First-principles data

Task: estimate the r²SCAN result for rhombohedral Ba4Ti3GeO12 (R3m).
Answer: formation energy -3.14 eV atom⁻¹

Q: What does PBE give for tetragonal KPd2Si2 (I4/mmm)?
A: The formation energy is -0.36 eV atom⁻¹.

Q: What does r²SCAN+D4 give for monoclinic BiThO3(IO3) (P2_1/c)?
A: The formation energy is -1.96 eV atom⁻¹.

Q: What does r²SCAN give for monoclinic TiVN3 (Cc)?
A: The formation energy is -1.11 eV atom⁻¹.